BiPd2Y (No. 123)
functional: r2SCAN
length of lattice vector a: 3.639 Å
cell parameter along the c axis: 6.432 Å
theoretical density: 9.956 g/cm^3
avg. NN distance rNN: 2.995 Å
mean interatomic distance between yttrium and its 14 nearest neighbouring atoms: 3.195 Å